Within DFT (LDA), BrH in P6_3/mmc is found to have a structural energy difference relative to the Cmc21 form of 327.7 meV atom⁻¹.